First-principles data

Q: What does ωB97M-V//ωB97X-D3(BJ) give for the exchange reaction Al(CH₃)₂Cl(g) + SiH₂Cl₂(g) → AlH(CH₃)Cl(g) + SiHCl₂CH₃(g) (remark: not checked against measurements)?
A: The activation enthalpy at 298 K (from separated reactants, singlet path) is 80.0 kJ/mol.

Q: What does r²SCAN-D4//PBE0-D3(BJ) give for the gas-phase reaction Hf(NMe2)3(NEt2) → HfH(NMe2)3 + EtN=CHMe (remark: not checked against measurements; the saddle lies below the separated products)?
A: The activation enthalpy at 298 K (one step) is 153.7 kJ/mol.

Task: estimate the r²SCAN-D4//ωB97X-D3(BJ) result for the gas-phase silylation MoF6 + Si2H6 → Mo(SiH3)F5 + SiH3F (remark: not checked against measurements).
Answer: activation enthalpy at 298 K (from separated reactants, singlet path) 160.1 kJ/mol

Task: estimate the ωB97M-V//ωB97X-D3(BJ) (ωB97X-V for some structures) result for the gas-phase reaction MoOF4 + C6H5OH → Mo(OC6H5)(OH)F4 (second reactant: a molecular model of a phenolic hydroxyl; surface modeled: an oxidised carbon mask, or a resist) (remark: not checked against measurements).
Answer: activation enthalpy at 298 K (from separated reactants, singlet path) 99.3 kJ/mol